First-principles data

MnAs<sub>2</sub>F<sub>12</sub>, two-dimensional crystal by HISS -> theoretical largest spacing between adjacent energy levels near the Fermi level 5.905 eV, theoretical energy gap between occupied and unoccupied states 5.905 eV, maximum site-projected spin moment 4.485 μ_B
cubic RaHfO<sub>3</sub> (space group Pm-3m, no. 221), neutral O<sub>i</sub>, 35-atom supercell by RS-DDH (remark: doubtful) -> theoretical largest spacing between adjacent energy levels near the Fermi level 3.407 eV
monoclinic Mg<sub>2</sub>TeO<sub>5</sub> (space group C2/c, no. 15), Sb<sub>Mg</sub>, 1 out of 12 by SCAN -> theoretical largest spacing between adjacent energy levels near the Fermi level 1.052 eV, theoretical energy gap between occupied and unoccupied states 0.595 eV
orthorhombic Mg<sub>11</sub>ScB<sub>4</sub>N<sub>12</sub> (space group Cmmm, no. 65), dopant pair: middle by r²SCAN -> theoretical largest spacing between adjacent energy levels near the Fermi level 0.767 eV, theoretical energy gap between occupied and unoccupied states 0.000 eV
tetragonal ordered Sc<sub>0.4</sub>In<sub>0.2</sub>Al<sub>0.4</sub>N (space group I4mm, no. 107), Ti<sub>Sc</sub> (site 2 of 2), 1 out of 10 by DFT-LDA (remark: doubtful: the cells may differ in a second way, such as a distortion that only some of them made, so their differences needn't come from the stated change) -> theoretical largest spacing between adjacent energy levels near the Fermi level 0.568 eV, theoretical energy gap between occupied and unoccupied states 0.000 eV
rhombohedral Ba<sub>3</sub>SeF<sub>3</sub> (space group R-3, no. 148) by HSE -> theoretical largest spacing between adjacent energy levels near the Fermi level 2.729 eV, theoretical energy gap between occupied and unoccupied states 0.982 eV
wurtz-stannite copper zinc silicon sulfide, Te<sub>Zn</sub>, 1 out of 4 by r²SCAN -> theoretical largest spacing between adjacent energy levels near the Fermi level 0.887 eV, theoretical energy gap between occupied and unoccupied states 0.887 eV; vs expt.: undoped Cu2ZnSiS4 (orthorhombic, wurtzite-derived, Pmn21): band gap = 3.25 eV
Sn<sub>2</sub>GeS<sub>2</sub>Se<sub>4</sub>, Bi<sub>Sn</sub> in a sheet, 7.14% Bi-doped by HSE -> theoretical largest spacing between adjacent energy levels near the Fermi level 0.756 eV, total spin moment per cell 1 μ_B, maximum site-projected spin moment 0.141 μ_B
RbLiSe (space group P4/nmm), neutral H interstitial, 24-atom cell by PBEsol+D3(BJ) -> theoretical largest spacing between adjacent energy levels near the Fermi level 1.900 eV, theoretical energy gap between occupied and unoccupied states 0.049 eV
BaV2F6 (space group P-31m), neutral F vacancy, 27-atom cell by r²SCAN+D3(BJ)-ATM (remark: not the ground state) -> theoretical largest spacing between adjacent energy levels near the Fermi level 1.084 eV, theoretical energy gap between occupied and unoccupied states 1.084 eV
rhombohedral Cd<sub>6</sub>HgS<sub>6</sub>Se (space group R3m, no. 160), neutral V<sub>S</sub> (site 2 of 6), 42-atom supercell by TPSSh -> theoretical largest spacing between adjacent energy levels near the Fermi level 1.309 eV, theoretical energy gap between occupied and unoccupied states 1.309 eV
chalcopyrite AGS, Ge<sub>S</sub>, 1 out of 16 by HSE (remark: doubtful) -> theoretical largest spacing between adjacent energy levels near the Fermi level 0.797 eV; vs expt.: undoped AgGaS2 (I-42d): band gap = 2.6 eV